Calculated properties

## tetradymite-type Sb2SeTe2 [No. 166], substitutional lithium impurity at the antimony site, 1 out of 14
SCAN+rVV10 results
remark: doubtful: it includes the strain energy of another functional's geometry
ΔE_sub: -0.90 eV

## half-Heusler MgNiSb [F-43m], In substituting for Mg, 1 in 8
r²SCAN results
ΔE_sub: 0.54 eV

## SnSc3O [No. 12], substitutional bismuth impurity at the tin site, 1 out of 6
WC results
remark: doubtful: it includes the strain energy of another functional's geometry
ΔE_sub: 0.78 eV

## InSc4YN6 [No. 156], substitutional cadmium impurity at the scandium site (site 3 of 4), 1 out of 12
PBEsol results
ΔE_sub: 6.10 eV

## digallium tetraiodide [No. 8], substitutional bromine impurity at the iodine site (site 3 of 3), 1 out of 16
optB86b-vdW results
remark: doubtful: it includes the strain energy of another functional's geometry
ΔE_sub: -0.37 eV

## bismuth oxytelluride [No. 139], substitutional strontium impurity at the bismuth site, 1 out of 10
r2SCAN+D3(BJ)+SOC results
remark: doubtful: it includes the strain energy of another functional's geometry
ΔE_sub: -4.45 eV

## Ti8N4O [No. 115], substitutional carbon impurity at the nitrogen site (site 2 of 3), 1 out of 8
HSE06 results
ΔE_sub: 1.59 eV

## Sr2PdIn2Sn4 [I4/mmm], La substituting for Sr, 1 in 8
r²SCAN results
ΔE_sub: -0.52 eV

## L12 Ni3Ge, substitutional lead impurity at the germanium site, 1 out of 8
PBEsol results
ΔE_sub: 2.17 eV

## hexagonal SnNi3, substitutional silver impurity at the tin site, 1 out of 6
SevenNet-l3i5 (machine-learned potential) results
ΔE_sub: 1.38 eV

## Ba2TiTaO6 [Fm-3m], Hf substituting for Ta, 1 in 4
r2SCAN+rVV10 results
ΔE_sub: -1.98 eV

## HgSnAs2 [I-42d], Sb substituting for Sn, 1 in 8
MACE-MPA-0 (machine-learned potential) results
ΔE_sub: 0.53 eV

## half-Heusler IrTaGe, substitutional cobalt impurity at the iridium site, 1 out of 8
revTPSS results
remark: doubtful: it includes the strain energy of another functional's geometry
ΔE_sub: 0.40 eV

## Zr5Te6 [No. 164], substitutional iodine impurity at the tellurium site (site 1 of 3), 1 out of 18
PBEsol results
ΔE_sub: 0.49 eV

## Al3Ga2In3P8 [No. 8], substitutional cadmium impurity at the indium site (site 2 of 3), 1 out of 6
SCAN results
remark: doubtful: it includes the strain energy of another functional's geometry
ΔE_sub: 1.14 eV

## Ga2Ni5Pt [No. 139], substitutional cobalt impurity at the platinum site, 1 out of 4
PET-OMat-S (machine-learned potential) results
ΔE_sub: 0.61 eV